Simulation summary

| Compound | Symmetry | Case | lab value | Functional | Remark | Result |
|---|---|---|---|---|---|---|
| wurtzite GaN | - | oxygen substitutional on nitrogen neighboring a vacancy on the gallium sublattice (O_N–V_Ga), charge -2 | - | r2SCAN meta-GGA | - | Bader charge of Ga (mean over 2 atoms 4.1 Å from the defect's centre) 1.61 e |
| alpha-quartz SiO2 | P3221 | Zr on Si's site next to a vacancy of Si, charge -1, spin 1/2, about C1 symmetry, nucleus: Si with 4 O at 1.61 to 1.62 Å, 4.15 Å from the atom with the most spin | - | r²SCAN on HSE06 geometries | - | net spin on the atom (in its Voronoi cell) 0.000 electrons |
| Nb on Hf's site beside a vacancy of S in free-standing monolayer 1T-HfS2 | - | - | - | rev-vdW-DF2 | such values missed their lab check | transition level above valence band (+2/+1) 0.51 eV; transition level below conduction band (+2/+1) 0.71 eV; transition level relative to the vacuum level (+2/+1) -6.01 eV; transition level above valence band (+1/0) 0.90 eV; transition level below conduction band (+1/0) 0.33 eV; transition level relative to the vacuum level (+1/0) -5.62 eV |
| one magnesium atom on an unsupported, defect-free monolayer of 1T-ZrS2 | - | - | - | r²SCAN+rVV10 | this method missed its lab check; may not be converged | binding energy (at its deepest site, against the free atom, positive if bound) 2.00 eV; energy relative to the free atom (at the transition state for passing through) 1.71 eV; energy relative to bulk Mg (at its deepest site) -0.19 eV; energy relative to bulk Mg (at the transition state for passing through) 3.52 eV |
| Cl at the Cu Σ11 (332) symmetric tilt GB with [1-10] tilt axis (fcc) | - | substituting for Cu 2.4 Å from the boundary plane, one solute atom per 1.20 nm² | - | r2SCAN meta-GGA | this method missed its lab check | segregation energy from a substitutional site in bulk Cu (negative if bound) -0.58 eV |
| bare amorphous InGaZnO4 | - | etch step HCl(g) → Cl (on 2 Zn) + H (on 1 O) (HCl splitting its H-Cl bond, starting over In and O), 1.16 nm² cell | - | RPBE//r²SCAN+rVV10 | not checked against measurements; one patch of a glass that a learned potential made | reaction energy (from the separated reactants to the product) -1.83 eV |
| HCOOH adsorbed on bare monoclinic HfO2(-111) | - | coverage 0.76 per nm², intact | - | ωB97M-V//r²SCAN+rVV10 | at best metastable, as a reacted form is lower in r2SCAN+rVV10 | adsorption energy (negative if bound) -1.79 eV |
| gaseous C5F12⁻ | - | doublet, much stretched, anion of: perfluoropentane | - | ωB97X-D3(BJ) | - | zero-point energy 1.709 eV |
| gaseous HC3N⁻ | - | doublet, anion of: cyanoacetylene | - | ωB97X-D3(BJ) | - | C-H bond length 1.097 Å; shortest C-C bond length 1.289 Å; longest C-C bond length 1.385 Å; C-N bond length 1.169 Å |
| (2×2)-O/Ru(0001) (0.25 ML, hcp hollow) | - | C atom (in C2H5; bonded to 3 H and C) of reacted GaEt3 (split into C4H10Ga (on Ru) and C2H5 (on Ru)), coverage 0.99 per nm² | - | RPBE ΔSCF on r²SCAN+rVV10 geometries | not checked against measurements; other products may be lower | core-level C 1s binding-energy shift (relative to C bonded to 3 H and C in gaseous GaEt3, after adding the adsorbate-free surface's work function) -1.45 eV |
| monoclinic (P21/c) ZrO2 with Ge on 18.8% of the cation sites | - | stress-free, one quasi-random Zr26Ge6O64 cell | - | DFT (PBEsol) | the monoclinic phase is strongly distorted | mean static permittivity (at fixed strain) 20.7; lowest principal static permittivity (at fixed strain) 17.3; middle principal static permittivity (at fixed strain) 20.6; highest principal static permittivity (at fixed strain) 24.4 |
| an isolated pair of neutral Se and Tl atoms | - | lowest electronic state found, spin-unrestricted | - | scalar-relativistic r²SCAN | - | expectation value of S² (0.35 Å apart) 0.75; expectation value of S² (0.4 Å apart) 1.75; expectation value of S² (0.45 Å apart) 3.77; expectation value of S² (0.5 Å apart) 0.82; expectation value of S² (0.6 Å apart) 0.76; expectation value of S² (0.7 Å apart) 0.76 |
| Ag at the Σ19 (116)[1-10] symmetric tilt grain boundary in bcc Mo | - | most stable site, one solute atom per 0.61 nm² | - | r2SCAN meta-GGA | - | shortest Ag-Mo distance from the solute 2.73 Å; Bader charge of the Ag solute -0.38 e; Voronoi volume of the Ag solute 20.4 Å³ |
| gas-phase dissociative electron attachment e⁻ + Hacnac → acnac + H⁻ | - | parent molecule: 4-methylamino-3-penten-2-one, acnac: the neutral radical of the 4-methylamino-3-penten-2-onato ligand | - | r²SCAN-D4//ωB97X-D3(BJ) | not checked against measurements | thermochemical threshold energy at 0 K 3.28 eV |
| C40 NbGe2 | - | r2SCAN structure | - | LAK | - | mean Fermi velocity 4.27 ×10⁵ m/s |
| a-InGaO (In:Ga = 3:1) | - | O atom (bonded to 2 In and 1 Ga; 2.77 Å from the defect) at interstitial H (charge -1; as H on metal; nearest metals In at 1.9 Å, In at 2.0 Å, In at 3.2 Å, In at 3.4 Å and In at 3.5 Å) | - | HSE06 on r²SCAN geometries | such values missed their lab check; a learned potential made the glass; usually not the lowest form at this charge | quadrupole coupling C_Q of ¹⁷O 4.48 MHz |
| a free-standing (001) film of 6 cation layers cut from tetragonal (P42/nmc) Hf0.5Zr0.5O2 | - | indexed on a 3.6 × 3.6 × 5.2 Å cell, Hf and Zr in alternate planes, with 1 NH3 taken up on each face per 26 Å² cell | - | r²SCAN+rVV10 | not checked against measurements; the film left that phase as it relaxed, and what it became depends on the search | mean bond length of O bound to 4 cations (at the surface) 2.21 Å; mean Bader charge of O bound to 4 cations (at the surface) -1.36 e |
| Si–O bond cleavage by NH3 in the low-k organosilicate cluster model Si(CH3)3-OSiH3 in aqueous solution | - | 3 further explicit waters, etchant at 1 mol/L, associative path | - | ωB97M-V/SMD//B3LYP-D4 | this method missed its lab check | Gibbs energy barrier at 25 °C (largest rise from the reactants or any minimum reached first) 112.0 kJ/mol; log10 of the Eyring rate per bond in s⁻¹ (25 °C, 1 mol/L of etchant) -6.8; log10 of the second-order Eyring rate constant per bond in L mol⁻¹ s⁻¹ (25 °C, dilute limit) -6.8 |
| tetragonal (P42/nmc) phase of Hf0.5Zr0.5O2 doped with Mg on 3.12% of cation sites, with 1.56% of the O sites vacant for charge compensation | - | clamped to the polar phase's (111) plane at -1% biaxial strain, in its own lowest orientation, one quasi-random Zr16Hf15MgO63 cell | - | r²SCAN+rVV10 | this method missed its lab check; the tetragonal cell is distorted, and is tetragonal only on average | mean static permittivity (at fixed strain) 35.5; static permittivity normal to the film (at fixed strain, with its fourfold axis at about 55° to the film's normal) 37.6; lowest principal static permittivity (at fixed strain) 20.2; middle principal static permittivity (at fixed strain) 40.3; highest principal static permittivity (at fixed strain) 45.9 |
| Heusler Ni2HfAl | - | r2SCAN structure | - | LAK + Boltzmann transport with a constant mean free path | the same calculation in r2SCAN missed its lab check; the mean Hall coefficient's sign depends on the scattering that is assumed | ordinary weak-field Hall coefficient at 295 K (negative if electron-like) 0.076 ×10⁻¹⁰ m³/C |
| TiSi2 | Fddd | (111) surface, outer planes as cut: Si/Si/Si/Si at depths of 0.0/0.9/1.2/2.2 Å, axes: 4.8 × 8.3 × 8.5 Å | TiSi2 (Fddd): work function = 4 eV (approximate mid-value of reported values) | RPBE//rev-vdW-DF2 | not checked against measurements | work function 4.4 eV |
| CoAl | Pm-3m | free-standing 0.4 nm thick (110) film, 2 atomic layers | - | r²SCAN on rescaled PBEsol geometries | functionals differ widely on its moments | density of states at the Fermi level 0.646 states/(eV atom) |
| two-atom system of uncharged V and Pt in free space | - | lowest electronic state found, relative to the separate atoms | - | scalar-relativistic CCSD(T) | not checked against measurements | interaction energy (0.35 Å apart) 6662.9 eV; interaction energy (0.4 Å apart) 4542.9 eV; interaction energy (0.45 Å apart) 3184.0 eV; interaction energy (0.5 Å apart) 2296.9 eV; interaction energy (0.6 Å apart) 1263.5 eV; interaction energy (0.7 Å apart) 706.6 eV |
| reaction Cu(acac)2* → Cu(CH3C(O)CHC(CH2)O)(acac)* + H* on Al-terminated θ-CuAl2(001) precovered with 2.7 C2H5 per nm² | - | 1.83 nm² cell, acac: acetylacetonate | - | RPBE//rev-vdW-DF2 | the surface itself rearranges | energy of the transition state relative to the gas-phase reactant -0.47 eV; energy of the transition state less that on the clean surface, both relative to the gas 0.87 eV |
| shorted SrRuO3(001)/BaTiO3(001)/SrRuO3(001) MFM stack (tetragonal P4mm ferroelectric, RuO2 electrode termination) | - | 17 cation planes thick, ending in BaO, cubic perovskite SrRuO3 strained to fit the film, abrupt single-domain model, planes counted from the interface that the polarization points away from | - | r²SCAN+rVV10 | not checked against measurements | mean cation Bader charge in cation plane 7 1.56 e; mean cation Bader charge in cation plane 8 2.30 e; mean cation Bader charge in cation plane 9 1.56 e; mean cation Bader charge in cation plane 10 2.30 e; mean cation Bader charge in cation plane 11 1.56 e; mean cation Bader charge in cation plane 12 2.30 e |
| a-InGaZnO (In:Ga:Zn = 3:2:1) | - | O atom (bonded to 2 In and 2 Ga; 2.61 Å from the defect) at interstitial H (charge -1; as a hydroxyl; nearest metals Zn at 2.3 Å, Ga at 2.5 Å, In at 2.7 Å, In at 2.7 Å and In at 2.7 Å) | - | HSE06 on r²SCAN geometries | such values missed their lab check; a learned potential made the glass; it may ionize in a larger cell; metals trap two of the electrons, and in HSE06 such forms are almost never as stable as charge +1; includes a lasting rearrangement of the glass | quadrupole coupling C_Q of ¹⁷O 3.84 MHz |
| the aqueous cleavage of the Ti-O bond of Ti(OH)3-OTi(OH)3 (a cluster model of TiO2) by H3PO4 | - | 3 further explicit waters, etchant at 1 mol/L, a path on which the metal first binds the new group | - | PBE0-D3(BJ)/SMD//B3LYP-D4 | this method missed its lab check; the change with temperature is unreliable; rough, as its top isn't a saddle; B3LYP-D4 and ωB97M-V disagree, so the saddle may be misplaced; the metal has fewer neighbors than in many solids, so may react far more easily than its film; the metal may hold too few waters; ωB97M-V's barriers on metals are below measured ones; forms with a further bridge, which can be much lower, were left out | log10 of the Eyring rate per bond in s⁻¹ (80 °C, 1 mol/L of etchant) 7.6; log10 of the Eyring rate per bond in s⁻¹ (160 °C, 1 mol/L of etchant) 8.4 |
| gas-phase dissociative ionization e⁻ + SiMe2Br2 → SiMe2Br + Br⁺ + 2 e⁻ | - | - | - | CCSD(T)//ωB97X-D3(BJ) | not checked against measurements | thermochemical threshold energy at 0 K 15.80 eV |
| 4H-SiC | P63mc | vacancy on the silicon sublattice (V_Si), on the quasi-cubic site of Si, net spin 3 μB at charge -1 and 2 μB at charge -2, in a metastable form at charge -1 | - | r2SCAN meta-GGA | the carrier changes its orbital on the way; such barriers missed their lab check, and real ones can be far lower | Marcus capture barrier (electron capture at charge -1) 0.09 eV |
| TiN(100) (clean surface) | - | reaction Mo(C6H6)2 → C12H11Mo* + H* (by C-H scission, with the H going to the surface's N), 1.16 nm² cell | - | rev-vdW-DF2//r²SCAN+rVV10 | r2SCAN+rVV10 missed its lab check on barriers; a structure isn't fully relaxed | transition-state energy (relative to the separated reactants) 0.44 eV |
| a-InGaZnO (In:Ga:Zn = 1:1:4) | - | In atom (neighbours O at 2.08, 2.10, 2.12, 2.16 and 2.36 Å; H at 2.41 Å; nearest metal Ga at 3.06 Å; 2.41 Å from the defect) at interstitial H (charge 0; as H on metal; nearest metals Zn at 1.8 Å, Zn at 2.0 Å, In at 2.4 Å, Zn at 2.6 Å and In at 3.0 Å) | - | HSE06 on r²SCAN geometries | a learned potential made the glass; the structure isn't a minimum in HSE06; this method's Ga and In couplings were 30 to 70% too small in two measured radicals; the isotropic part lacks core polarization; this form is never the stable one in HSE06 | isotropic ¹¹⁵In hyperfine coupling -105 MHz; principal ¹¹⁵In hyperfine value (smallest in size) -100 MHz; principal ¹¹⁵In hyperfine value (middle in size) -107 MHz; principal ¹¹⁵In hyperfine value (largest in size) -108 MHz |
| H_i in a-In-Ga-O (In:Ga = 1:5) | - | 180-atom sample no. 6, Fermi level at the conduction band minimum, against ½H2 | - | HSE06 (relaxed in HSE06) | a learned potential made the glass; the activation energy is too high, to judge by measurements | lowest formation energy plus long-range migration barrier (charge +1) 0.89 eV |